Formula & Case & Method & Remark & Quadrupole coupling C_Q of ¹⁷O [MHz] \\
\hline
amorphous InGaZnO4 (cooled at 3 K/ps) & O atom (bonded to 2 Ga and 1 Zn at 1.83 to 1.93 Å), defect-free, quenched sample 7 & r²SCAN with semicore states & such values missed their lab check; a learned potential made the glass & 6.04 \\